First-principles data

[r2SCAN+SOC] Rb₂CuAuCl₂Br₄ (I4/mmm, No. 139): mh* (harmonic average over directions) = 0.269 m0
[PBEsol] RbK₂NbO₄ (I4̄2m, No. 121) (remark: doubtful): mh* (harmonic average over directions) = 3.727 m0
[HSE06] Mg2Cd2TeSe3 (C2): mh* (harmonic average over directions) = 0.399 m0, VRH shear modulus G = 16.10 GPa, polycrystalline Young's modulus (Hill) = 43.28 GPa, formation energy referenced to the I4̄2d phases of MgCdSe₂ and MgCdTe₂ = 9.446 meV/atom, ν (Hill average) = 0.344, longitudinal sound velocity vl (polycrystalline) = 3.863 km/s
[r2SCAN] RbK₂OCl (P4/mbm, No. 127): mh* (harmonic average over directions) = 1.244 m0, VRH shear modulus G = 11.65 GPa, polycrystalline Young's modulus (Hill) = 29.58 GPa, elastic modulus C11 = 32.67 GPa, elastic modulus C12 = 14.89 GPa, elastic modulus C13 = 12.21 GPa
[r2SCAN+D3(BJ)] TiGeTe₆ (C2/m, No. 12), nanosheet, 1-layer: mh* (harmonic average over directions) = 0.142 m0
[PBEsol] Pb2CdSTe2 (P-3m1) (remark: doubtful: the gap is so narrow that the bands may be inverted): mh* (harmonic average over directions) = 0.425 m0
[BEEF-vdW] ordered Hg₀.₂₅Zn₀.₇₅S₀.₇₅Se₀.₂₅ (R3m, No. 160): mh* (harmonic average over directions) = 0.324 m0
[PBEsol] Al₂BiSbO₈ (Cmmm, No. 65): mh* (harmonic average over directions) = 1.299 m0, VRH shear modulus G = 107.0 GPa, polycrystalline Young's modulus (Hill) = 272.1 GPa, ν (Hill average) = 0.272, longitudinal sound velocity vl (polycrystalline) = 7.195 km/s
[r2SCAN] ordered Ga₀.₂Al₀.₈As₀.₈Sb₀.₂ (I4̄m2, No. 119): mh* (harmonic average over directions) = 0.236 m0
[r2SCAN+rVV10] TiSnPtS₆ (R3, No. 146): mh* (harmonic average over directions) = 1.025 m0
[rVV10] copper sulfate (CuSO₄) (P2₁/m, No. 11), nanosheet, 3-layer slab (remark: not the ground state; doubtful): mh* (harmonic average over directions) = 2.138 m0
[N12] Ca₂Hf₃O₈ (C2/m, No. 12) (remark: doubtful): mh* (harmonic average over directions) = 2.121 m0
[r2SCAN] Sn2SiSe3S (Cm): mh* (harmonic average over directions) = 0.230 m0
[PBEsol] Mg4Zn3Cd3Se8Te2 (Cm): mh* (harmonic average over directions) = 0.434 m0, formation energy referenced to the R3m phases of Mg₂Zn₃Se₄Te and Mg₂Cd₃Se₄Te = 1.003 meV/atom
[LDA] ordered CdSiAs₁.₅P₀.₅ (C2, No. 5): mh* (harmonic average over directions) = 0.127 m0
[vdW-DF] Cs2MgSn (Cmcm) (remark: doubtful: the gap is so narrow that the bands may be inverted): mh* (harmonic average over directions) = 0.885 m0
[r2SCAN] MgLaCuP₂ (P3m1, No. 156): mh* (harmonic average over directions) = 0.418 m0
[WC] ordered Hf₀.₇₅Zr₀.₂₅Se₂ (P1, No. 1): mh* (harmonic average over directions) = 0.267 m0, formation energy referenced to the Pca21 phases of ZrSe₂ and HfSe₂ = 0.269 meV/atom
[mBEEF] Cs2TiF4Cl2 (C2/m) (remark: doubtful): mh* (harmonic average over directions) = 4.298 m0
[r2SCAN] BaCuO₄ (P1̄, No. 2) (remark: doubtful): mh* (harmonic average over directions) = 2.783 m0
[LDA] ordered HMg₀.₅Hg₀.₅OF (Pm, No. 6): mh* (harmonic average over directions) = 2.093 m0, VRH shear modulus G = 24.40 GPa, polycrystalline Young's modulus (Hill) = 67.70 GPa, maximum zone-centre vibrational frequency of the computational cell = 3183 cm^-1, ν (Hill average) = 0.387, longitudinal sound velocity vl (polycrystalline) = 4.630 km/s
[PBEsol] Na₂Li₂PbSb₂ (R3̄m, No. 166): mh* (harmonic average over directions) = 0.430 m0, VRH shear modulus G = 19.73 GPa, polycrystalline Young's modulus (Hill) = 48.27 GPa, elastic modulus C11 = 58.90 GPa, elastic modulus C12 = 15.12 GPa
[LDA] zircon-type hafnium silicate: mh* (harmonic average over directions) = 2.275 m0
[rVV10] Nb₂Mo₂O₁₁ (R3̄m, No. 166) (remark: doubtful): mh* (harmonic average over directions) = 2.266 m0